Simulation summary

A pair made of a carbon vacancy and a phosphorus-for-silicon substitution in 4H-SiC in P6_3mc, No. 186 (4H polytype, charge +2, C3v symmetry, local vibrational mode: the only one, mostly of atoms other than the defect's P, in a phonon gap) was studied in r2SCAN meta-GGA, where its mode KE fraction on one C at 1.82 Å from defect P (max. of 3 values) equals 0.19, its 2nd largest fractional contribution to the mode kinetic energy among the 3 C neighbours 1.82 Å away from the P of the defect equals 0.16, its kinetic energy distribution (KED) fraction for one carbon atom in the vicinity of the defect equals 0.13 and its 3rd largest fractional contribution to the mode kinetic energy among the 3 C neighbors 1.82 Å away from the P of the defect equals 0.06.
Within r2SCAN meta-GGA, a pair made of a nitrogen-for-oxygen substitution and a gallium-for-indium substitution in bixbyite In2O3 in Ia-3, No. 206 (charge +2, C1 symmetry, local vibrational mode: the highest of 2, mainly a stretch of O-N) is found to have a proportion of the vibrational mode's kinetic energy localised on the nitrogen of the defect of 0.51, a fraction of the mode's kinetic energy on one O atom 1.37 Å from the defect N atom of 0.48 and an angular deviation from ⟨111⟩ of the motion of the nitrogen atom in the defect of 13 deg.
Within r2SCAN meta-GGA, a pair made of a lithium-for-gallium substitution and a boron-for-gallium substitution in wurtzite GaN (charge -2, C1 symmetry, local vibrational mode: the highest of 8 found about its light atoms, mainly a stretch of N-B) (remark: further local modes may be missing) is found to have a proportion of the vibrational mode's kinetic energy localised on the boron of the defect of 0.50, a fraction of the mode's kinetic energy on one N atom 1.55 Å from the defect B atom of 0.33, a fraction of the mode's kinetic energy on one N atom 1.72 Å from the defect B atom of 0.03, a fraction of the mode's kinetic energy on one N atom 1.69 Å from the defect B atom of 0.03, a fraction of the mode's kinetic energy on one N atom 1.70 Å from the defect B atom of 0.03 and an angle of the mode eigenvector to the crystallographic c axis at the defect's boron atom of 70 deg.
Within r2SCAN meta-GGA, C on As's site next to a vacancy of As in zinc-blende GaAs in F-43m (charge +2, Cs symmetry, local vibrational mode: the 3rd highest of 3, mainly a stretch of Ga-C) is found to have a proportion of the vibrational mode's kinetic energy localised on the carbon of the defect of 0.93, a kinetic energy fraction of the mode localized on a Ga neighbor at 2.08 Å from the defect C of 0.04 and an angular deviation from ⟨111⟩ of the motion of the carbon atom in the defect of 9 deg.
Within r2SCAN meta-GGA, a pair made of a native oxygen interstitial and a hafnium-for-yttrium substitution in bixbyite Y2O3 (charge -1, C1 symmetry, local vibrational mode: the 2nd highest of 3) (remark: may lie within the host's longitudinal optical band) is found to have a fraction of the mode's kinetic energy on one O atom 2.49 Å from the defect O atom of 0.31, a proportion of the vibrational mode's kinetic energy localised on the oxygen of the defect of 0.20, a fraction of the mode's kinetic energy on one O atom 2.65 Å from the defect O atom of 0.08, a fraction of the mode's kinetic energy on one O atom 2.53 Å from the defect O atom of 0.06, a fractional contribution to the mode kinetic energy from the greater contributor of 2 oxygen atoms 2.71 Å from the defect's oxygen of 0.04 and a mode KE fraction on an O neighbour at 2.71 Å from the defect O (lower value of 2 such neighbours) of 0.03.
A pair made of the hydrogen interstitial and an oxygen-for-selenium substitution in 2H-WSe2 (2H polytype, at the measured lattice, charge 0, C3v symmetry, local vibrational mode: the 2nd highest of 4, a bend or wag of H across its bond to O, 2-fold degenerate) was studied in r2SCAN meta-GGA, where its proportion of the vibrational mode's kinetic energy localised on the hydrogen of the defect equals 0.84 and its proportion of the vibrational mode's kinetic energy localised on the oxygen of the defect equals 0.16.
B on Mg's site next to B on Mg's site in MgO in Fm-3m (charge +2, Ci symmetry, local vibrational mode: the 8th highest of 8, shared by the defect's B and B) was studied in r2SCAN meta-GGA, where its modal KE fraction on the other defect B equals 0.30, its proportion of the vibrational mode's kinetic energy carried by one atom of the defect's boron pair equals 0.28, its mode kinetic energy fraction on O at 1.42 Å from the defect B atom (higher value of 2 such neighbors) equals 0.05, its mode kinetic energy fraction on O at 1.38 Å from the defect B atom (higher value of 2 such neighbors) equals 0.05, its KE(O)/KE(mode) for O at 1.42 Å from defect B (lower ratio of 2 such atoms) equals 0.04 and its mode kinetic energy fraction on O at 1.41 Å from the defect B atom (higher value of 2 such neighbors) equals 0.04.
Within r2SCAN meta-GGA, a pair made of a nitrogen-for-sulfur substitution and a nitrogen-for-sulfur substitution in molybdenite (MoS2) in P6_3/mmc, No. 194 (2H polytype, at the measured lattice, charge 0, D3h symmetry, local vibrational mode: the 4th highest of 4, mostly of atoms other than the defect's N and N, in a phonon gap) (remark: the structure may be metastable in r2SCAN) is found to have a mode KE fraction on one Mo at 2.03 Å from defect N (max. of 3 values) of 0.22, a 2nd largest fractional contribution to the mode kinetic energy among the 3 Mo neighbours 2.03 Å away from the N of the defect of 0.22 and a 3rd largest fractional contribution to the mode kinetic energy among the 3 Mo neighbors 2.03 Å away from the N of the defect of 0.20.
C on O's site next to Si on Zr's site in monoclinic ZrO2 in P21/c (charge -2, at a 4-fold site of O, C1 symmetry, local vibrational mode: the 2nd highest of 2) was studied in r2SCAN meta-GGA (remark: the structure may be metastable in r2SCAN; may lie within the host's longitudinal optical band), where its fraction of the mode's kinetic energy on one O atom 1.66 Å from the defect Si atom equals 0.49, its proportion of the vibrational mode's kinetic energy localised on the carbon of the defect equals 0.27, its proportion of the vibrational mode's kinetic energy localised on the silicon of the defect equals 0.13 and its fraction of the mode's kinetic energy on one O atom 1.68 Å from the defect Si atom equals 0.03.
Within r2SCAN meta-GGA, aluminum on a lattice site in diamond-cubic Ge (at the measured lattice, charge -1, Td symmetry, local vibrational mode: the only one, 3-fold degenerate) is found to have a proportion of the vibrational mode's kinetic energy localised on the aluminum of the defect of 0.76, a mode KE fraction on one Ge at 2.44 Å from defect Al (max. of 4 values) of 0.06, a 2nd largest fractional contribution to the mode kinetic energy among the 4 Ge neighbours 2.44 Å away from the Al of the defect of 0.06, a 3rd largest fractional contribution to the mode kinetic energy among the 4 Ge neighbors 2.44 Å away from the Al of the defect of 0.06 and a fraction of the mode's kinetic energy on a Ge atom 2.44 Å from the defect's Al atom (4th largest fraction among 4 such atoms) of 0.06.
C on S's site next to a vacancy of W in 2H-WS2 in P63/mmc (2H polytype, at the measured lattice, charge 0, C1 symmetry, local vibrational mode: the 2nd highest of 6, mainly a stretch of S-C) was studied in r2SCAN meta-GGA, where its proportion of the vibrational mode's kinetic energy localised on the carbon of the defect equals 0.83, its fraction of the mode's kinetic energy on one S atom 1.79 Å from the defect C atom equals 0.14 and its angle of the mode eigenvector to the crystallographic c axis at the defect's carbon atom equals 53 deg.
Within r2SCAN meta-GGA, a pair made of the hydrogen interstitial and a nitrogen-for-oxygen substitution in alpha-quartz GeO2 (charge +1, C1 symmetry, local vibrational mode: the highest of 3, mainly a stretch of N-H) is found to have a proportion of the vibrational mode's kinetic energy localised on the hydrogen of the defect of 0.93, a proportion of the vibrational mode's kinetic energy localised on the nitrogen of the defect of 0.07 and an angle of the mode eigenvector to the crystallographic c axis at the defect's hydrogen atom of 88 deg.
A pair made of the oxygen interstitial and a germanium vacancy in zincblende Si0.5Ge0.5 in F-43m, No. 216 (an ordered alloy, charge 0, C2v symmetry, local vibrational mode: the highest of 5, an asymmetric Si-O-Si stretch) was studied in r2SCAN meta-GGA, where its proportion of the vibrational mode's kinetic energy localised on the oxygen of the defect equals 0.78, its squared amplitude of the normalised mass-weighted eigenvector on a Si atom 1.69 Å from the defect O, larger of 2 such values equals 0.11, its lesser of the fractional contributions to the mode kinetic energy from the 2 Si neighbours 1.69 Å away from the O of the defect equals 0.11 and its angular deviation from ⟨110⟩ of the motion of the oxygen atom in the defect equals 0 deg.
An aluminum-for-zinc substitution in wurtzite ZnO in P6_3mc, No. 186 (charge +1, C3v symmetry, local vibrational mode: the 2nd highest of 5, mainly a stretch of O-Al) was studied in r2SCAN meta-GGA, where its highest single-atom kinetic energy fraction of the mode among 4 O neighbors at 1.79 Å from the defect Al atom equals 0.40, its proportion of the vibrational mode's kinetic energy localised on the aluminum of the defect equals 0.38, its fraction of the mode's kinetic energy on an O atom 1.79 Å from the defect's Al (2nd largest fraction among 4 such atoms) equals 0.06, its proportion of the vibrational mode's kinetic energy carried by an O neighbour 1.79 Å away from the Al of the defect (3rd greatest share of 4 such neighbours) equals 0.05, its fraction of the mode's kinetic energy on one O atom 1.79 Å from the defect Al (4th largest among 4 such O atoms) equals 0.05 and its angle of the mode eigenvector to the crystallographic c axis at the defect's aluminum atom equals 1 deg.
A pair made of the hydrogen interstitial and a gallium-for-tin substitution in tetragonal rutile SnO2 (charge 0, Cs symmetry, local vibrational mode: the highest of 4, mainly a stretch of O-H) was studied in r2SCAN meta-GGA, where its proportion of the vibrational mode's kinetic energy localised on the hydrogen of the defect equals 0.94, its fraction of the mode's kinetic energy on one O atom 0.98 Å from the defect H atom equals 0.06 and its angle of the mode eigenvector to the crystallographic c axis at the defect's hydrogen atom equals 90 deg.
N on P's site next to Si on Ga's site in zinc-blende GaP in F-43m (charge -1, Cs symmetry, local vibrational mode: the highest of 8, shared by the defect's N and Si) was studied in r2SCAN meta-GGA, where its proportion of the vibrational mode's kinetic energy localised on the nitrogen of the defect equals 0.76, its proportion of the vibrational mode's kinetic energy localised on the silicon of the defect equals 0.23 and its angular deviation from ⟨100⟩ of the motion of the nitrogen atom in the defect equals 9 deg.
Within r2SCAN meta-GGA, Cd on In's site next to P on In's site in zinc-blende InP in F-43m (charge -1, C1 symmetry, local vibrational mode: the 10th highest of 10, in a phonon gap) is found to have a proportion of the vibrational mode's kinetic energy localised on the phosphorus of the defect of 0.24, a fraction of the mode's kinetic energy on one P atom 2.28 Å from the defect P atom of 0.23, a fractional contribution of a nearby indium atom to the kinetic energy of the mode (greater of 2 such contributions) of 0.07, a fraction of the mode's kinetic energy on one P atom 2.26 Å from the defect P atom of 0.07, a squared amplitude of the normalized mass-weighted eigenvector on a nearby In atom (smaller value of 2 such atoms) of 0.06 and a fraction of the mode's kinetic energy on one P atom 2.23 Å from the defect P atom of 0.06.
A pair made of the copper interstitial and a carbon-for-oxygen substitution in α-Al2O3 in R-3c, No. 167 (charge 0, C1 symmetry, local vibrational mode: the highest of 2) was studied in r2SCAN meta-GGA, where its proportion of the vibrational mode's kinetic energy localised on the carbon of the defect equals 0.78, its fraction of the mode's kinetic energy on one Al atom 1.89 Å from the defect C atom equals 0.07, its fraction of the mode's kinetic energy on one Al atom 1.92 Å from the defect C atom equals 0.04 and its angle of the mode eigenvector to the crystallographic c axis at the defect's carbon atom equals 46 deg.
Within r2SCAN meta-GGA, a pair made of a strontium-for-hafnium substitution and a silicon-for-hafnium substitution in ordered Hf0.5Zr0.5O2 in Pc, No. 7 (polar orthorhombic phase, Hf and Zr in alternate (001) planes, charge -2, C1 symmetry, local vibrational mode: the 3rd highest of 3, mainly a stretch of O-Si) (remark: may lie within the host's longitudinal optical band) is found to have a fraction of the mode's kinetic energy on one O atom 1.67 Å from the defect Si atom of 0.54, a proportion of the vibrational mode's kinetic energy localised on the silicon of the defect of 0.24, a fraction of the mode's kinetic energy on one O atom 1.66 Å from the defect Si atom of 0.06 and a fraction of the mode's kinetic energy on one O atom 1.71 Å from the defect Si atom of 0.03.
A pair made of the hydrogen interstitial and a lithium-for-zinc substitution in zincblende ZnSe (charge 0, C3v symmetry, local vibrational mode: the highest of 3, mainly a stretch of Se-H) was studied in r2SCAN meta-GGA (remark: the cell may be too small), where its proportion of the vibrational mode's kinetic energy localised on the hydrogen of the defect equals 0.99 and its angular deviation from ⟨111⟩ of the motion of the hydrogen atom in the defect equals 0 deg.
Within r2SCAN meta-GGA, a pair made of the hydrogen interstitial and an arsenic vacancy in CuAu-I ordered In0.5Ga0.5As (In and Ga in alternate (001) planes (the real alloy is mostly random), charge +2, C2v symmetry, local vibrational mode: the 3rd highest of 3, a bend or wag of H across its bonds to In and In) (remark: the structure may be metastable in r2SCAN) is found to have a proportion of the vibrational mode's kinetic energy localised on the hydrogen of the defect of 0.99 and an angle of the mode eigenvector to the crystallographic c axis at the defect's hydrogen atom of 90 deg.
A pair made of the hydrogen interstitial and a magnesium-for-scandium substitution in cubic Sc2O3 (charge 0, C1 symmetry, local vibrational mode: the highest of 3, mainly a stretch of O-H) was studied in r2SCAN meta-GGA, where its proportion of the vibrational mode's kinetic energy localised on the hydrogen of the defect equals 0.93, its fraction of the mode's kinetic energy on one O atom 1.01 Å from the defect H atom equals 0.07 and its angular deviation from ⟨111⟩ of the motion of the hydrogen atom in the defect equals 17 deg.
Al on Zn's site next to P on Te's site in ZnTe in F-43m (charge 0, C3v symmetry, local vibrational mode: the 3rd highest of 6 found about its light atoms, 2-fold degenerate) was studied in r2SCAN meta-GGA (remark: the defect has a further local mode, which wasn't calculated; further local modes may be missing), where its proportion of the vibrational mode's kinetic energy localised on the aluminum of the defect equals 0.83, its proportion of the vibrational mode's kinetic energy localised on the phosphorus of the defect equals 0.03, its mode KE fraction on one Te at 2.69 Å from defect Al (max. of 3 values) equals 0.03, its 2nd largest fractional contribution to the mode kinetic energy among the 3 Te neighbours 2.69 Å away from the Al of the defect equals 0.03 and its 3rd largest fractional contribution to the mode kinetic energy among the 3 Te neighbors 2.69 Å away from the Al of the defect equals 0.03.
Interstitial H in cubic BAs in F-43m (charge 0, C3v symmetry, local vibrational mode: the 2nd highest of 4, 2-fold degenerate) was studied in r2SCAN meta-GGA (remark: may lie within the host's longitudinal optical band), where its kinetic energy fraction of the mode localized on a B neighbor at 1.21 Å from the defect H equals 0.62 and its proportion of the vibrational mode's kinetic energy localised on the hydrogen of the defect equals 0.14.